scalar-relativistic MP2 gives a two-atom system of uncharged Sc and La in free space (lowest state found, impact parameter b = 0, vs. Ecm) (remark: not checked against measurements) a distance of closest approach at 1 eV of 1.986 Å, a distance of closest approach at 3 eV of 1.880 Å, a distance of closest approach at 10 eV of 1.684 Å, a distance of closest approach at 100 eV of 1.129 Å, a distance of closest approach at 300 eV of 0.865 Å and a distance of closest approach at 1000 eV of 0.610 Å.

scalar-relativistic PBE0 predicts that a two-atom system of uncharged Rh and Hf in free space (lowest state found, impact parameter b = 0, vs. Ecm) (remark: not checked against measurements) has a distance of closest approach at 300 eV of 0.935 Å, a distance of closest approach at 1000 eV of 0.712 Å and a distance of closest approach at 3000 eV of 0.526 Å.